Simulation summary

We ran r²SCAN on CaAg$_{4}$O$_{3}$ (Ima2) and found that its E$_{form}$ is -0.9 eV atom⁻¹.
We ran r²SCAN on C54 TiGe2 (Fddd) (no spin) and found that its E$_{form}$ is -0.4 eV atom⁻¹.